formula  system  method  remark  molecular adsorption energy (negative if bound) [eV]
(101) face of α-cristobalite (SiO2) bearing 4.9 NH2 groups per square nanometer  HfCl4 adsorbed, lateral cell area: 1.63 nm²  optB88-vdW//r2SCAN+rVV10  not checked against measurements; the slab has a lower form; the surface is metastable, as it has a lower form  -1.67
non-crystalline Si3N4 with 4.3 surface NH2 and 4.3 surface NH per square nanometer  MoCl5 adsorbed on a full inhibitor layer of benzenethiol (bound by PhSH + NH2* → C6H5S* + NH3; 3.4 per nm²), less one molecule per cell,, lateral cell area: 1.16 nm²  rev-vdW-DF2//r2SCAN+rVV10  not checked against measurements; one patch of a glass that a learned potential made; the slab has a lower form  -1.12
amorphous WO3 with 4.1 OH/nm² (model of the native oxide on W)  bis(ethylcyclopentadienyl)ruthenium adsorbed on a full inhibitor layer of acetic acid (bound by AcOH + OH* → C2H3O2* + H2O; 3.4 per nm²), lateral cell area: 1.46 nm²  HSE06-D3(BJ)//r2SCAN+rVV10  not checked against measurements; its electronic state is in doubt; may be too low, as electrons probably enter the slab's coarsely sampled conduction band; one patch of a glass that a learned potential made  -0.93
bare Cu(111) slab  tetrakis(dimethylamido)hafnium adsorbed on a full inhibitor layer of hexafluoroacetylacetone (enol) (bound by Hhfac → C5HO2F6* + ½ H2; 2.7 per nm²), less one molecule per cell,, lateral cell area: 1.48 nm²  rev-vdW-DF2//r2SCAN+rVV10  not checked against measurements; the inhibitors move aside, over an unknown barrier  -0.86
amorphous Al2O3 with 7.2 OH per nm²  H2O adsorbed on a full inhibitor layer of acetylacetone (enol) (bound by Hacac + OH* → C5H7O2* + H2O; 3.6 per nm²), 1.11 nm² cell  r2SCAN+rVV10  this method missed its lab check on layers' densities and losses; one patch of a glass that a learned potential made; the slab has a lower form  -0.89
bare Ru(0001) slab  (2,4-dimethylpentadienyl)(ethylcyclopentadienyl)ruthenium adsorbed on a full inhibitor layer of butanal (bound by butanal → C4H7O* + ½ H2; 3.8 per nm²), lateral cell area: 1.57 nm²  rev-vdW-DF2//r2SCAN+rVV10  not checked against measurements  -0.60
clean TiN(100)  MoOF4 adsorbed on a full inhibitor layer of acetylacetone (enol) (bound by Hacac → C5H7O2* + ½ H2; 3.4 per nm²), less one molecule per cell,, lateral cell area: 1.78 nm²  rev-vdW-DF2//r2SCAN+rVV10  not checked against measurements; its electronic state is in doubt  -2.81
bare W(110)  tetrakis(dimethylamido)hafnium adsorbed on a full inhibitor layer of N,N-dimethylaniline (bound by PhNMe2 → C8H10N* + ½ H2; 2.0 per nm²), less one molecule per cell,, 1.48 nm² cell  optB88-vdW//r2SCAN+rVV10  not checked against measurements  -0.92